compound  symmetry  case  functional  result
ordered HgS0.8Se0.2  R3m  at 6 GPa  DFT (PBEsol)  average volume per atom 24.1 Å^3/atom
η2-AlCu  -  +2% biaxial strain in the (001) plane  DFT (r2SCAN)  distance from aluminum to the furthest atom in its first coordination sphere 3.082 Å; out-of-plane strain ε_⊥ for the (001) orientation -1.262 %